Simulation summary

[TASK] an O vacancy with added H near the interface of amorphous ZrO2 on amorphous SiO2, 1.2 Å into the amorphous ZrO2 from interface 1 (remark: one site in one model; shallow levels aren't counted; the passivant doesn't stay bonded at the defect; includes a wider rearrangement of the stack; its depth differs with its charge): thermodynamically stable charge state with EF at the valence band maximum of amorphous ZrO2 = 3 e, thermodynamically stable charge state for EF at the a-ZrO2 CBM = 1 e
[HISS] O_i near the a-ZrO2/a-Al2O3 interface, 2.7 Å into the amorphous ZrO2 from interface 1, bonded to 1 Al + 1 O at charge +2, bonded to 3 Al at charge -2 (remark: one site in one model; shallow levels aren't counted; includes a wider rearrangement of the stack; the defect moves or rebonds away from this site; its depth differs with its charge): thermodynamically stable charge state with EF at the valence band maximum of amorphous ZrO2 = 2 e, thermodynamically stable charge state for EF at the a-ZrO2 CBM = -2 e